Crystal & Space group & System & Theory & Result \\
\hline
Ba₂CdWO₆ & No. 87 & - & PBEsol & bulk modulus B$_{0}$ 132 GPa \\
Ta4Ti2C3 & P31m & - & r2SCAN+SOC & heat of formation -0.7 eV atom⁻¹ \\
BaY & P-6m2 & - & GAM & DOS within ~0.2 eV of E$_{F}$ 2.085 states/eV per atom; Fermi velocity averaged over the Fermi surface 1.770 10⁵ m/s; intraband plasma frequency ω$_{p}$ (isotropic average) 2.426 eV; unscreened plasma energy in the basal plane 2.485 eV; unscreened plasma frequency along c 2.304 eV; product of resistivity and electron mean free path, averaged over directions 18.56 10⁻¹⁶ Ω m² \\
Ba$_{5}$Mg & P-62m, No. 189 & - & HISS+SOC & calculated band-gap energy 0.0 eV \\
NaHClF & Pmn2$_{1}$, No. 31 & - & QSGW & calculated band-gap energy 9.4 eV \\
Cr3Si & Pm-3n & - & rSCAN & DOS within ~0.2 eV of E$_{F}$ 0.664 states/eV per atom \\
rutile-type tungsten dioxide & - & biaxially strained by +1% in the (100) plane & r2SCAN & calculated band-gap energy 0.0 eV \\
Sn$_{2}$PAs & R3m, No. 160 & - & r2SCAN+D3(BJ) & calculated minimum direct band gap 1.441 eV \\
antiperovskite Mg3NAs & Pm-3m & - & PBEsol & V/N 15 Å3/atom \\
ZrScAg2Ga2 & C2/m & - & PBEsol & V/N 18 Å3/atom \\
Sc4Te3 & R-3m & - & HSE06 & calculated band-gap energy 0.0 eV \\
TaNb$_{3}$PN$_{3}$ & Cm, No. 8 & - & HSE06 & heat of formation -1.0 eV atom⁻¹ \\